First-principles data

We ran HSE06@PBE on monoclinic ordered Si$_{0.875}$Ge$_{0.125}$ [#8] and found that its calculated minimum direct energy gap is 1.237 eV.